{"formula": "Ga5Al2As2Sb5", "sg": "P1", "xc": "r2SCAN meta-GGA", "unit cell dimension a [Å]": 4.259, "lattice parameter b [Å]": 5.990, "length of lattice vector c [Å]": 15.36}
{"formula": "BeZnTe2", "sg": "Pmc21", "xc": "r²SCAN+rVV10", "E_f [eV/atom]": -0.5}
{"formula": "bismuth indate (BiInO3)", "sg": "#161", "case": "(11-20)-oriented surface, film thickness 8.8 Å", "xc": "HISS+SOC", "remark": "doubtful: it includes the strain energy of another functional's geometry", "specific surface energy [J/m²]": 1.0}
{"formula": "BaScCuTe3", "sg": "#11", "xc": "DFT (PBEsol)", "G_Hill [GPa]": 22.04, "VRH-averaged elastic modulus E [GPa]": 55.85, "Poisson's ratio ν_H in the Hill approximation": 0.267, "isotropic aggregate V_P [km/s]": 3.416, "polycrystalline shear wave velocity [km/s]": 1.926, "Debye temperature from elastic constants [K]": 207.0}
{"formula": "ordered ZrPdAgIn0.5Al0.5", "sg": "#115", "case": "Al_Zr^0 (14-fold site), 32-atom supercell, referenced to the pure elements", "xc": "HSE06 hybrid DFT", "remark": "doubtful: it includes the strain energy of another functional's geometry", "ΔE_f [eV]": 1.2}
{"formula": "PtPd2Te3Se3", "sg": "#146", "case": "sheet, 4-layer slab", "xc": "DFT-LDA", "remark": "doubtful", "work function Φ [eV]": 4.7}
{"formula": "Ta2W3Si10", "sg": "#12", "case": "(100)-oriented surface, film thickness 12.5 Å", "xc": "r2SCAN meta-GGA", "specific surface energy [J/m²]": 2.3}
{"formula": "NbCo4Ni", "sg": "#216", "case": "Hf_Nb, 1 out of 4", "xc": "r2SCAN meta-GGA", "substitution energy [eV]": -0.7}
{"formula": "CsLaSTe", "sg": "#160", "xc": "r2SCAN meta-GGA", "calculated energy gap [eV]": 2.0}
{"formula": "UPb2", "sg": "#65", "case": "(100)-oriented surface, film thickness 9.0 Å", "xc": "DFT (PBEsol)", "magnetic moment [μB per atom]": 0.4}
{"formula": "Mg3La4Y", "sg": "P4/mmm", "case": "(110) surface, 10.9 Å film", "xc": "vdW-DF-cx", "DOS near E_F (about ±0.2 eV) [states/eV per atom]": 1.290}
{"formula": "iridium (Ir)", "case": "(0001) film, ~13 Å thick, outermost Ir replaced by Pt", "xc": "HSE06 hybrid DFT", "work function Φ [eV]": 5.6}
{"formula": "Cu2Ni3Ge2", "sg": "#166", "case": "(10-11)-oriented surface, film thickness 10.1 Å", "xc": "r2SCAN meta-GGA", "work function Φ [eV]": 4.8}
{"formula": "Ti4AuC2As", "sg": "P-6m2", "xc": "DFT (PBEsol)", "calculated energy gap [eV]": 0.0}
{"formula": "BaCoAuP", "sg": "P4/nmm", "xc": "DFT (PBEsol)", "DOS near E_F (about ±0.2 eV) [states/eV per atom]": 0.671, "DOS spin polarization near E_F [%]": 17.28, "maximum local spin moment [μB]": 0.380, "G_Hill [GPa]": 33.61, "VRH-averaged elastic modulus E [GPa]": 88.11, "elastic stiffness coefficient c11 [GPa]": 142.2}
{"formula": "CuClI", "sg": "#2", "xc": "PBEsol+D3(BJ)", "remark": "doubtful: it includes the strain energy of another functional's geometry", "E_f [eV/atom]": -0.5}
{"formula": "Co4PdNi", "sg": "#38", "case": "(010)-oriented surface, film thickness 7.6 Å", "xc": "r2SCAN meta-GGA", "magnetic moment [μB per atom]": 1.5}
{"formula": "inverse Heusler Fe2CoGe", "case": "Rh_Co, 1 out of 8", "xc": "DFT (PBEsol)", "unit cell dimension a [Å]": 5.653, "mean distance between the dopant and its 8 nearest neighbours [Å]": 2.504, "atomic volume change ΔΩ/Ω_0 [%]": 1.376}
{"formula": "NaLiCuF6", "sg": "#149", "case": "(11-20)-oriented surface, film thickness 10.1 Å", "xc": "r2SCAN meta-GGA", "work function Φ [eV]": 8.0}
{"formula": "Ni3PtSi8", "sg": "Pm-3m", "xc": "DFT (PBEsol)", "E_f [eV/atom]": -0.4}
{"formula": "Ba3MgY3Se8", "sg": "R-3m", "case": "Te substituting for Se (6-fold site), 1 in 16", "xc": "r²SCAN+SOC", "remark": "doubtful: it includes the strain energy of another functional's geometry", "substitution energy [eV]": 1.2}
{"formula": "LaRuCoB2", "sg": "#119", "case": "(100)-oriented surface, film thickness 7.5 Å", "xc": "DFT (PBEsol)", "DOS near E_F (about ±0.2 eV) [states/eV per atom]": 0.555}
{"formula": "NaZr2VF11", "sg": "C2/m", "xc": "r2SCAN meta-GGA", "maximum local spin moment [μB]": 2.400}
{"formula": "ordered In0.5Ga0.5BAsP", "sg": "#1", "xc": "DFT (PBEsol)", "remark": "doubtful: the gap is so narrow that the bands may be crossed or inverted", "calculated energy gap [eV]": 0.1}
{"formula": "Ni2InSnBi2", "sg": "P42/mcm", "xc": "r2SCAN meta-GGA", "D_calc [g/cm^3]": 9.649, "mean nearest-neighbour (NN) spacing [Å]": 2.762, "unit cell dimension a [Å]": 6.388, "length of lattice vector c [Å]": 6.485, "mean bond length at the Sn site for 4-fold coordination [Å]": 2.725, "mean bond length at the Bi site for 4-fold coordination [Å]": 2.781}
{"formula": "SrHOBr", "sg": "C2/m", "case": "(010) surface, 8.5 Å film", "xc": "HSE06 hybrid DFT", "E_vac − E_CBM [eV]": 1.5}
{"formula": "CsCl-type iron monoaluminide", "case": "Ru_Fe, 1 out of 16", "xc": "DFT (PBEsol)", "DOS near E_F (about ±0.4 eV) [states/eV per atom]": 1.118, "DOS spin polarization near E_F [%]": -57.81, "total magnetic moment per cell [μB]": 10.61, "maximum local spin moment [μB]": 1.057}
{"formula": "monoclinic sodium azide", "xc": "r²SCAN+D3(BJ)", "effective mass of electrons [m0]": 1.02}
{"formula": "kesterite-type copper zinc germanium sulfide", "case": "Ru_Zn, 1 out of 4", "xc": "PET-OMat-S (machine-learned potential)", "substitution energy [eV]": 2.4}
{"formula": "Hg3Zn4Te7", "sg": "#8", "xc": "HSE06 hybrid DFT", "calculated largest gap near E_F [eV]": 0.901, "calculated energy gap between occupied and unoccupied states [eV]": 0.901}
{"formula": "Mg3Rh3Bi", "sg": "#166", "case": "Au_Bi, 1 out of 4", "xc": "TM", "remark": "doubtful: it includes the strain energy of another functional's geometry", "substitution energy [eV]": 0.0}
{"formula": "ordered PuAs0.75P0.25", "sg": "#221", "case": "Zn_P, 1 out of 4", "xc": "DFT (PBEsol)", "unit cell dimension a [Å]": 5.745, "mean distance between the dopant and its 6 nearest neighbours [Å]": 3.009, "atomic volume change ΔΩ/Ω_0 [%]": 1.422}